Task: estimate the r2SCAN+D3(BJ) result for a neutral vacant Te site (VTe) (site 2 of 3) in InGa3Te3S [P3m1, no. 156] (32-atom cell, μi = μi(pure element)) (remark: doubtful: it includes the strain energy of another functional's geometry).
Answer: formation energy E_f 2.9 eV

Task: estimate the DFT (r2SCAN) result for substitutional Zr on the In site (ZrIn) in roquesite (copper indium sulfide) (sublattice concentration 1/8).
Answer: net magnetic moment of the simulation cell (spin only) 0.926 μ_B and max. atomic spin moment ms 0.433 μ_B

Task: estimate the DFT (r2SCAN) result for substitutional vanadium on the Ti site (site 2 of 2) in zirconium titanium chromium nitride (Zr2Ti4CrN7) [I4/mmm, no. 139] (doped with 5% vanadium) (remark: not the ground state; doubtful: the cell isn't fully relaxed).
Answer: near-Fermi-level density of states (DOS, window half-width ≈ 0.4 eV) 0.390 states/eV per atom, spin polarization near EF -1.21 %, net magnetic moment of the simulation cell (spin only) 13.4 μ_B and max. atomic spin moment ms 2.575 μ_B

Task: estimate the hybrid DFT (HSE06) result for Al substituting for In (next to 2 As, 1 P and 1 Sb) in In8PAs6Sb [Fmm2] (1 in 16) (remark: doubtful: it includes the strain energy of another functional's geometry).
Answer: ΔE_sub -0.4 eV

Task: estimate the DFT (r2SCAN) result for the (110) surface of Zr2AgIn [P4/mmm] (8.8 Å film).
Answer: electron work function 3.9 eV

Task: estimate the DFT (r2SCAN) result for cobalt antimonide (Co35Sb) [P-6m2, no. 187].
Answer: near-Fermi-level density of states (DOS, window half-width ≈ 0.4 eV) 0.821 states/eV per atom, spin polarization near EF -65.86 % and max. atomic spin moment ms 1.868 μ_B

Q: What does DFT-LDA give for the (11-20) face of scandium zirconium oxide (Sc2ZrO) [P63/mmc, no. 194] (7.9 Å thick layer) (remark: doubtful: it includes the strain energy of another functional's geometry)?
A: The surface energy σ is 1.7 J/m^2.

Task: estimate the hybrid DFT (HSE06) result for a neutral Hg-on-Cd antisite in CdHg2S3 [Cm] (30-atom cell).
Answer: calculated largest spacing between adjacent energy levels near the Fermi level 0.858 eV and calculated energy of the lowest unoccupied state relative to the highest occupied state 0.858 eV

Task: estimate the DFT-LDA result for substitutional I on the S site (IS) in IrSF [R3m, no. 160] (sublattice concentration 1/16) (remark: doubtful: it includes the strain energy of another functional's geometry).
Answer: ΔE_sub 2.4 eV

Task: estimate the WC result for the (10-10) face of NaGeSb [P63mc, no. 186] (13.9 Å thick layer) (remark: doubtful: it includes the strain energy of another functional's geometry).
Answer: surface energy σ 0.6 J/m^2

Q: What does HISS give for Pt substituting for Cu in Mg2CuGaS4 [I-42m] (1 in 5) (remark: doubtful)?
A: The calculated largest spacing between adjacent energy levels near the Fermi level is 2.331 eV.

Task: estimate the DFT (PBEsol) result for Ba3Hf3AsP5 [Cm].
Answer: calculated Eg 0.0 eV